Simulation summary

Crystal  Case  Functional  Remark  log10 of the defect diffusivity along [010] in cm²/s at 300 °C
silicon vacancy on the silicon-terminated (101) face of LaSi2 in the ThSi2 structure  ideal cut  r2SCAN + transition-state theory with r2SCAN vibrations  this method missed its lab check on pure metals' adatoms; its lowest form is 2 × Si vacancy plus Si adatom; a lower form of the defect may exist; may not be converged with the cell's size; uses lower magnetic states in which it wasn't relaxed; another, rearranged cut of this plane is lower; this ideal face wouldn't be stable in equilibrium  -13.5